We ran rev-vdW-DF2//r2SCAN+rVV10 on the reaction O-H* + SnBr4 → O-SnBr3* + HBr (first ligand exchange) on (101) surface of α-cristobalite SiO2 with 4.9 Q³ silanols per nm² (1.63 nm² cell) (remark: not checked against measurements) and found that its reactant E_ad (negative for exothermic adsorption) is -0.51 eV, its ΔE_rxn (separated reactants → separated products) is 0.52 eV, its net energy change from isolated reactants to isolated products at the most favorable site examined is 0.41 eV, its net energy change for adsorption plus surface reaction, starting from separated reactants and excluding product desorption is 0.03 eV and its energy of desorption of the volatile reaction product is 0.49 eV.
When the reaction SiH3Cl(g) → SiH3* + Cl* (dissociative adsorption) at the two atoms of one dimer (bare Ge and bare Ge) on Cl/Ge(001)-(2×1), Cl-covered everywhere but the reaction site (2.56 nm² cell) is calculated with RPBE//r2SCAN+rVV10 (remark: not checked against measurements), the pre-reaction adsorption energy, negative when bound is -0.06 eV and the reaction energy ΔE, separated reactants → product is -0.58 eV.
We ran HSE06-D3(BJ)//r2SCAN+rVV10 on the reaction GeH3SiH3(g) → GeH3* + SiH3* (dissociative adsorption; GeH3 goes to the Si adatom and SiH3 to the Si rest atom) at an adatom and the nearest rest atom (bare Si and bare Si) on clean silicon (111) surface with a 2×2 array of adatoms (1.54 nm² cell) (remark: not checked against measurements) and found that its pre-reaction adsorption energy, negative when bound is -0.56 eV and its reaction energy ΔE, separated reactants → product is -2.46 eV.